DFT results

At the r2SCAN on HSE06 geometries level, a complex of Si on the C site and an O interstitial (Si_C–O_i) in 4H-silicon carbide (4H polytype, charge +1, spin 1/2, on the quasi-cubic site of C, about C1 symmetry, nucleus: C with 4 Si at 1.87 to 1.89 Å, 5.91 Å from the atom with the most spin) (remark: this charge is never the stable one; in a test radical the isotropic part was over 25% off the all-electron value) shows a ¹³C Fermi contact term a of 18.7 MHz and an anisotropic ¹³C HFC A_aniso (A∥ = A_iso + 2A_aniso) of 2.62 MHz.